In2LaSe4Y (P2/m) by r2SCAN+rVV10 → K_0 40 GPa
As2BiHf4Sb (P-6m2) by DFT (r2SCAN) → hafnium 5d occupation number per atom 3.2, band center ε_5d − E_F of occupied Hf states -3.00 eV, bismuth 6s occupation number per atom 1.6, band center ε_6s − E_F of occupied Bi states -11.55 eV, bismuth 6p occupation number per atom 3.6, band center ε_6p − E_F of occupied Bi states -3.16 eV